First-principles data

| crystal | system | theory | remark | shortest O(adsorbate)-As(surface) bond length [Å] | largest change in O–H bond distance upon adsorption [Å] |
|---|---|---|---|---|---|
| OH on the (2×2) reconstruction of GaAs(100) with mixed As-S dimers on top | undissociated, 0.78 molecules/nm² | r2SCAN+rVV10 | a self-trapped state could be lower; the gap nearly closes, so it's sensitive to the cell and method; a bond of the surface opens | 1.87 | -0.009 |